DFT results

Crystal; Space group; Functional; Theoretical energy gap [eV]
Zr2TiNbN4; Pmmm; LAK; 0.0
Mg2CdZnS4; P3m1; PBE0@PBE; 3.8